According to r2SCAN+U, NiHfTiO5 (Pnma) has a net magnetization of 0.00 μB/atom.

According to r2SCAN+rVV10, K4YSb3Te8 (R-3m) has a net magnetization of 0.00 μB/atom.

According to DFT (r2SCAN), InMo3O6 (P-62m) has a net magnetization of 0.00 μB/atom.

According to DFT (r2SCAN), Si2O(BO3)2 (P321) has a net magnetization of 0.00 μB/atom.

According to hybrid DFT (HSE06), Na₄Ag₄GaAl₇O₁₆ (P3m1) has a net magnetization of 0.00 μB/atom.

According to DFT (r2SCAN), Ca4LaPd3 (I4/mcm) has a net magnetization of 0.00 μB/atom.

According to r2SCAN+U, Mg₇Co₂O₉ (Fm3̄m) has a net magnetization of 0.00 μB/atom.

According to DFT (r2SCAN), MgPtGa₂ (Cmcm) has a net magnetization of 0.00 μB/atom.